{"compound": "P substitution for Si at the (114)[1-10] symmetric tilt GB in C11b-type MoSi2", "system": "areal solute density 1/0.81 nm⁻²", "method": "PBEsol", "remark": "not checked against measurements", "ΔE_seg for the lowest-energy segregation site, bulk MoSi2 substitutional reference (negative = attractive) [eV]": -0.38}